Computed values

the strontium aluminum niobium oxide Sr2AlNbO6 [I4/m] was studied in r²SCAN (remark: doubtful), where its theoretical smallest direct gap equals 3.497 eV. Within PET-OMAD-S (machine-learned potential), TaNb3Au2 [Amm2] is found to have a bulk modulus of 180 GPa.